Task: estimate the scalar-relativistic r2SCAN result for an isolated system of one neutral helium atom and one neutral magnesium atom (lowest electronic state found, classical scattering, repulsive part of the potential, Mg projectile on a stationary He target, lab-frame energy) (remark: not checked against measurements).
Answer: cross-section for nuclear stopping at an energy of 707 eV 185 eV Å², cross-section for nuclear stopping at an energy of 2122 eV 210 eV Å², cross-section for nuclear stopping at an energy of 7072 eV 210 eV Å² and cross-section for nuclear stopping at an energy of 21217 eV 179 eV Å²

Q: What does rev-vdW-DF2//r2SCAN+rVV10 give for initially bare Si(111), with adatoms and rest atoms (2×2), after adsorbing 3.9 H per nm² (1.53 nm² cell) (remark: r2SCAN+rVV10 missed its lab check on level shifts)?
A: The change in vacuum level on surface modification, aligned to the potential in the slab interior is -0.33 eV.

Task: estimate the r2SCAN+rVV10 result for O-doped wurtzite GaN with O on 6.25% of anion sites and charge-compensating vacancies on 2.08% of cation sites (σ = 0, Ga47N45O3 supercell, monodomain) (remark: not checked against measurements).
Answer: piezoelectric stress constant e33 0.77 C/m2, piezoelectric stress constant e31 -0.47 C/m2, piezoelectric stress constant e15 -0.33 C/m2 and e31,f -0.66 C/m2

Q: What does HSE06 on r2SCAN geometries give for an In atom (bonded to 5 O at 2.09 to 2.24 Å) in amorphous InGaZnO4 of low density (5.53 g/cm³) (defect-free, quenched sample 2) (remark: such values missed their lab check, which had only other elements; a learned potential made the glass)?
A: The ¹¹⁵In C_Q is -224 MHz.

Task: estimate the r2SCAN+rVV10 result for rearranged OH-terminated amorphous Al2O3 after adsorption of 7.2 HCl/nm² (A = 1.11 nm² per surface cell) (remark: a rebuilt layer, which a real surface needn't reach; one patch of a glass that a learned potential made).
Answer: average Bader charge, before surface modification, on surface Al atoms that receive 1 added Cl 2.58 e, mean Bader charge of surface Al bonded to 1 added Cl, after modification 2.58 e, average backbond length to O before the modification for surface Al bound to 1 of the added Cl (intact backbonds only) 1.777 angstrom and d_bb(Al–O), mean over intact back bonds, after modification, surface Al bonded to 1 added Cl 1.837 angstrom

Q: What does PBEsol on r2SCAN geometries give for an extra Al atom in amorphous Ta75Si25 (relaxed from the largest voids, mean over sites) (remark: the same calculation in r2SCAN missed its lab check; a learned potential made the glass; single hops understate the barrier to diffusion)?
A: The lowest single-hop migration barrier is 0.75 eV and the formation energy of the saddle-point configuration of the lowest-barrier hop, with μ_Al = E(bulk Al) is 1.75 eV.

Q: What does r2SCAN give for a regular Si-N bond near the interface of Si3N4 on Si(001) (0.5 Å into the Si from interface 1, total charge 0, reaction: Si-N + H2O → Si-OH + H-N) (remark: one path at one site in one model; not checked against measurements)?
A: The reverse reaction barrier is 0.63 eV.

Task: estimate the RPBE on r2SCAN+rVV10 geometries result for one Pt atom on free-standing monolayer 1H-MoS2 with one S vacancy in the upper face, at 6% biaxial tension (remark: not checked against measurements).
Answer: activation energy for passing through the sheet from above, starting from the landing site 2.50 eV and ΔE‡ for upward passage through the sheet, relative to the landing site on the lower face 0.45 eV

Task: estimate the RPBE//rev-vdW-DF2 result for OH adlayer on the Al/Co-terminated CoAl(110) surface (lateral cell area: 0.91 nm²) (remark: not checked against measurements; the surface itself rearranges; lies above a mixture of thinner and denser layers in rev-vdW-DF2).
Answer: mean energy of formation per adsorbate from H2O(g) and H2(g) at 11.0 per nm² -0.33 eV

Q: What does transition-state theory on RPBE//r2SCAN+rVV10 give for the etch step CHF3(g) → CHF (on 3 Ti) + 2 F (each on 3 Ti) (CHF3 breaking its C-F bond) on bare titanium (0001) facet (A = 1.19 nm² per surface cell) (remark: not checked against measurements; its electronic state is in doubt; r2SCAN+rVV10's magnetism here may be an artefact)?
A: The log10 of the rate per empty site in s⁻¹ for gas-phase reactant at 1 Torr crossing the barrier at 25 °C is -11.4, the log10 of the rate per empty site in s⁻¹ for gas-phase reactant at 1 Torr crossing the barrier at 250 °C is -5.3 and the log10 of the rate per empty site in s⁻¹ for gas-phase reactant at 1 Torr crossing the barrier at 600 °C is -1.8.

Task: estimate the scalar-relativistic r2SCAN result for an isolated pair of neutral Rh and In atoms (lowest electronic state found, positive if the In end is positive).
Answer: dipole at 0.8 Å internuclear separation 0.68 D, dipole at 0.9 Å internuclear separation 0.05 D, dipole at 1 Å internuclear separation -1.43 D, dipole at 1.1 Å internuclear separation -0.89 D, dipole at 1.2 Å internuclear separation -0.50 D and dipole at 1.3 Å internuclear separation 0.14 D

Task: estimate the r2SCAN on r2SCAN+rVV10 geometries result for a slab model of the orthorhombic Pca21 ZrO2 (001) surface (free-standing, 6 cation layers) (bulk polarization along c, both surfaces with 2 HF adsorbed apiece per 27 Å² cell, surface polarity assigned as cleaved) (remark: not checked against measurements; the film left that phase as it relaxed, and what it became depends on the search).
Answer: slab energy in excess of the bulk crystal and free HF at 0 K, divided by the total area of both surfaces -1.130 J m⁻² and E_rel w.r.t. monoclinic P21/c bulk and HF(g) at 0 K -263.9 meV per cation